DFT results

DFT-r2SCAN run on MnIrZn4 (Cmcm, #63) finished: quadrupole coupling size (Ir) = 265 MHz, highest NQR line (Ir) = 132 MHz
DFT-r2SCAN run on ordered Ba0.75Sr0.25 (Cmcm, #63) finished: states at Fermi level = 0.89 per eV per atom, unenhanced Sommerfeld coefficient = 2.09 mJ/(mol K²)
DFT-PBEsol run on EuGa2Al2 (I4/mmm, #139) finished: states at Fermi level (carriers by spin, majority) = 0.20 per eV per atom, electron phonon coupling lambda (carriers by spin, majority) = 0.18, transport electron phonon coupling (carriers by spin, majority) = 0.19
DFT-r2SCAN run on SrIr3Cu2 (P6/mmm, #191) finished: quadrupole coupling size (Ir) = 414 MHz, highest NQR line (Ir) = 209 MHz
r2SCAN+U run on CrP3O9 (P21/c), at 600 K finished: frequency below which heat is carried (50%) = 61 cm-1, frequency below which heat is carried (90%) = 323 cm-1
HSE06+SOC run on orthorhombic tin monosulfide (Pnma, #62) finished: undoped Seebeck coefficient (a, 300 K) = -106 μV/K, undoped Seebeck coefficient (b, 300 K) = 369 μV/K
r2SCAN+SOC run on SbS (P-3m1, #164) (remark: The undoped crystal's own electrons and holes change the coefficient by 10 μV/K or more up to 10²⁰ per cm³ at 300 K, up to 10²⁰ at 600 K and up to 10²⁰ at 900 K, and the second set's often at heavier doping and lower temperature too. Those values, of which some even have their sign reversed, hang on the gap, and on giving electrons and holes the same relaxation time. r2SCAN usually makes a gap too narrow. HSE06 gives these bands a gap of 0.05 eV) finished: undoped conductivity over relaxation time (c, 300 K) = 0.15 ×10¹⁸ per Ω m s, undoped conductivity over relaxation time (c, 600 K) = 0.27 ×10¹⁸ per Ω m s, undoped conductivity over relaxation time (c, 900 K) = 0.48 ×10¹⁸ per Ω m s
r2SCAN+rVV10 with HSE06 band edges run on SrZn2As2(0001) deposited on BiF3(100) (remark: this method missed its lab check) finished: conduction offset (film less substrate) = -0.02 eV
DFT-r2SCAN run on La5Au2 (C2/c, #15) finished: field gradient Vzz (Au) = 21.9 ×10²¹ V/m², field gradient's asymmetry (Au) = 0.54, quadrupole coupling size (Au) = 290 MHz, highest NQR line (Au) = 152 MHz
r2SCAN+U run on AgCuNiF6 (P-31c, #163), at a temperature of 300 K finished: frequency below which heat is carried in 100 nm grains (50%) = 61 cm-1, frequency below which heat is carried in 100 nm grains (90%) = 200 cm-1
DFT-r2SCAN run on Sr2IrSn6 (Amm2), 193Ir Mössbauer spectrum finished: quadrupole splitting (Ir) = -2.14 mm/s, field gradient Vzz (Ir) = -13.3 ×10²¹ V/m², field gradient's asymmetry (Ir) = 0.53
r2SCAN+U+rVV10 run on CrH2Br6 (C2/c, #15) finished: electron mass (at 5° from a) = 11 m_e